DFT results

Within optB88-vdW, Y2ScInN4 (Cm) is found to have a harmonic average of the effective mass of holes over crystal directions of 0.550 m₀.

orthorhombic Al$_2$Ga$_3$AsSb$_4$ (No. 44) was studied in DFT (PBE), where its harmonic average of the effective mass of holes over crystal directions equals 0.078 m₀.

Within r2SCAN meta-GGA, rhombohedral yttrium lutetium scandium oxide Y$_2$LuScO$_6$ (No. 146) (remark: doubtful) is found to have a harmonic average of the effective mass of holes over crystal directions of 1.405 m₀.

orthorhombic Sn$_3$HfSi$_2$Ge$_2$O$_{16}$ (No. 25) was studied in vdW-DF-cx, where its harmonic average of the effective mass of holes over crystal directions equals 1.488 m₀.

Within rSCAN, monoclinic Sc$_2$GeSiO$_7$ (No. 8) (remark: doubtful) is found to have a harmonic average of the effective mass of holes over crystal directions of 2.920 m₀.

Within LAK, rhombohedral Al$_5$PAs$_3$Sb (No. 160) is found to have a harmonic average of the effective mass of holes over crystal directions of 0.297 m₀.

orthorhombic yttrium scandium aluminum nitride YScAl$_2$N$_4$ (No. 65) was studied in DFT (PBEsol), where its harmonic average of the effective mass of holes over crystal directions equals 0.269 m₀.

monoclinic thorium telluride ThTe$_3$ (No. 11) was studied in rVV10 (remark: doubtful: differences from other cells or methods may come from unequal k-meshes, smearings or other settings), where its harmonic average of the effective mass of holes over crystal directions equals 0.720 m₀.

Within r2SCAN meta-GGA, trigonal Al$_6$AsP$_2$Sb$_3$ (No. 157) is found to have a harmonic average of the effective mass of holes over crystal directions of 0.278 m₀, a G$_{VRH}$ of 38.26 GPa, an E$_{VRH}$ of 96.33 GPa, a highest Γ-point phonon frequency of the simulation cell of 410.1 cm⁻¹ and a mixing energy relative to Al$_2$AsSb and Al$_2$PSb in the P3m1 structure of -0.967 meV/atom.

Within r2SCAN meta-GGA, fergusonite NbYO$_4$ is found to have a harmonic average of the effective mass of holes over crystal directions of 1.822 m₀.

rhombohedral MoSeTe (No. 160) was studied in PBE+D3(BJ), where its harmonic average of the effective mass of holes over crystal directions equals 1.061 m₀, its G$_{VRH}$ equals 38.03 GPa, its E$_{VRH}$ equals 92.43 GPa, its single-crystal elastic constant C11 equals 159.5 GPa and its single-crystal elastic constant C12 equals 37.01 GPa.

A sheet of brucite-type CdH$_2$O$_2$ (3 monolayers) was studied in rev-vdW-DF2 (remark: doubtful), where its harmonic average of the effective mass of holes over crystal directions equals 1.092 m₀.

monoclinic cadmium tin oxide Cd$_2$Sn$_3$O$_8$ (No. 12) was studied in SCAN (remark: doubtful), where its harmonic average of the effective mass of holes over crystal directions equals 3.016 m₀.

Within DFT (PBE), monoclinic Al$_2$Li$_2$SeS$_3$ (No. 6) (remark: doubtful) is found to have a harmonic average of the effective mass of holes over crystal directions of 0.916 m₀.

MgCdZn2S4 (P3m1) was studied in DFT (PBE), where its harmonic average of the effective mass of holes over crystal directions equals 0.536 m₀.

Within DFT (PBE), cubic CdF$_2$ is found to have a harmonic average of the effective mass of holes over crystal directions of 2.789 m₀.

Within DFT-LDA, CdCl2 (R-3m) (remark: doubtful) is found to have a harmonic average of the effective mass of holes over crystal directions of 1.244 m₀.

Within DFT (PBE), SnGe2SiO8 (Imm2) is found to have a harmonic average of the effective mass of holes over crystal directions of 1.356 m₀.

Within PBEsol+D3(BJ), monoclinic cadmium mercury zinc telluride Cd$_2$HgZnTe$_4$ (No. 5) is found to have a harmonic average of the effective mass of holes over crystal directions of 0.128 m₀.

Within DFT (PBEsol), InGaAl2O6 (Cm) is found to have a harmonic average of the effective mass of holes over crystal directions of 2.622 m₀.

A sheet of MoW$_2$Te$_3$SSe$_2$ was studied in revTPSS, where its harmonic average of the effective mass of holes over crystal directions equals 0.560 m₀ and its alloy formation energy referenced to the corresponding W$_2$MoS$_4$Se$_2$ and W$_2$MoTe$_4$Se$_2$ sheets equals 17.04 meV/atom.

Within DFT-LDA, monoclinic Bi$_4$Se$_3$SCl$_4$ (No. 6) is found to have a harmonic average of the effective mass of holes over crystal directions of 3.046 m₀.

Within DFT (PBE), tetragonal barium hafnium titanium oxide Ba$_6$HfTiO$_{10}$ (No. 121) (remark: doubtful) is found to have a harmonic average of the effective mass of holes over crystal directions of 1.261 m₀.

Within DFT (PBEsol), monoclinic barium lanthanum bismuth chloride BaLaBiCl$_8$ (No. 5) is found to have a harmonic average of the effective mass of holes over crystal directions of 1.661 m₀.